When an O atom (bonded to 2 In and 1 Ga; 2.39 Å from the defect) at interstitial H (charge -1; as a hydroxyl; nearest metals In at 2.5 Å, In at 2.6 Å, In at 2.6 Å, Ga at 2.7 Å and Zn at 3.0 Å) in amorphous In-Ga-Zn oxide (In:Ga:Zn = 5:1:3) is calculated with LAK on r2SCAN geometries (remark: such values missed their lab check; a learned potential made the glass; it may ionize in a larger cell; metals trap two of the electrons, and in HSE06 such forms are almost never as stable as charge +1), the nuclear quadrupole coupling constant C_Q of ¹⁷O is 5.16 MHz.
When an O atom (bonded to 2 In and 2 Zn at 1.95 to 2.12 Å) in a-In-Zn-O (cation ratio In:Zn = 1:3) (pristine structure from quench run 5) is calculated with LAK on r2SCAN geometries (remark: such values missed their lab check; a learned potential made the glass), the nuclear quadrupole coupling constant C_Q of ¹⁷O is -2.35 MHz.
When an O atom (bonded to 1 In, 1 Ga and 1 Zn; 1.99 Å from the defect) at interstitial H (charge -1; as a hydroxyl; nearest metals Zn at 2.4 Å, Zn at 2.4 Å, Zn at 2.5 Å, Zn at 2.8 Å and In at 2.9 Å) in amorphous oxide with a metal composition of In:Ga:Zn = 1:1:2 is calculated with LAK on r2SCAN geometries (remark: such values missed their lab check; a learned potential made the glass; it may ionize in a larger cell; metals trap two of the electrons, and in HSE06 such forms are almost never as stable as charge +1; includes a lasting rearrangement of the glass), the nuclear quadrupole coupling constant C_Q of ¹⁷O is 4.30 MHz.
We ran LAK on r2SCAN geometries on an O atom (bonded to 1 In and 2 Ga at 1.84 to 2.13 Å) in amorphous oxide with a metal composition of In:Ga:Zn = 2:3:1 (pristine structure from quench run 5) (remark: such values missed their lab check; a learned potential made the glass) and found that its nuclear quadrupole coupling constant C_Q of ¹⁷O is 4.21 MHz.